DFT results

W(110) slab with a p(2×1) array of O adatoms in threefold-coordinated hollows (½ monolayer), O atom (in C5MoO5; bonded to C; one of 5 alike) of reacted Mo(CO)6 (split into C5MoO5 (on O) and CO (on W)), surface coverage 0.88 nm⁻² by PBEsol ΔSCF on r2SCAN+rVV10 geometries (remark: not checked against measurements; other products may be lower) -> core-level O 1s binding-energy shift (relative to O bonded to C in gaseous hexacarbonylmolybdenum, after adding the adsorbate-free surface's work function) -2.14 eV
bare GaN(10-10) surface, O atom (in C5HF6O2; bonded to C, and to Ga of the surface; O-C 1.38 Å, O-surface Ga 1.89 Å) of reacted hexafluoroacetylacetone (enol) (split into C5HF6O2 (on Ga and N) and H (on N)), surface coverage 1.01 nm⁻² by r2SCAN ΔSCF on r2SCAN+rVV10 geometries (remark: not checked against measurements; other products may be lower) -> core-level O 1s binding-energy shift (relative to O bonded to C in gaseous Hhfac) -3.13 eV, initial-state part of the O 1s shift (relative to O bonded to C in gaseous Hhfac) -1.65 eV, final-state (screening) part of the O 1s shift (relative to O bonded to C in gaseous Hhfac) -1.48 eV
amorphous HfO2 on monolayer WS2, O atom (bonded to 1 H at 0.96 Å and 2 Hf at 2.09 to 2.26 Å; bonded to the added H; 1.3 Å into the amorphous HfO2 from the interface) at interstitial H (charge +1; 0.5 Å into the amorphous HfO2 from the interface) in a stack by r2SCAN ΔSCF on HSE06+D3(BJ) geometries (remark: atoms' shifts narrowly missed their lab check; one small model of the interface) -> core-level O 1s binding-energy shift (relative to the same atom without the defect) 2.37 eV
amorphous gallium zinc oxide with an atomic Ga:Zn ratio of 1:5, O atom (of those within 4 Å) whose 1s level changes most at an O vacancy holding one H (charge -1; with two electrons trapped on metals) by LAK ΔSCF on r2SCAN geometries (remark: not checked against measurements; a learned potential made the glass; without the cell's charged background, about 0.2 eV higher per unit of positive charge; some sites may ionize in a larger cell; some sites aren't minima in HSE06; most sites are probably less stable than at charge +1) -> core-level O 1s binding-energy shift (relative to its element's mean in the defect-free film, mean over 25 sites) -0.32 eV, core-level O 1s binding-energy shift (relative to its element's mean in the defect-free film, lowest of 25 sites) -1.20 eV, core-level O 1s binding-energy shift (relative to its element's mean in the defect-free film, highest of 25 sites) 0.93 eV, core-level O 1s binding-energy shift (relative to its element's mean in the defect-free film, mean over the 3 sites where it's bonded to 1 Ga and 2 Zn) -0.77 eV, core-level O 1s binding-energy shift (relative to its element's mean in the defect-free film, mean over the 9 sites where it's bonded to 1 Ga and 3 Zn) -0.06 eV, core-level O 1s binding-energy shift (relative to its element's mean in the defect-free film, mean over the 7 sites where it's bonded to 4 Zn) -0.51 eV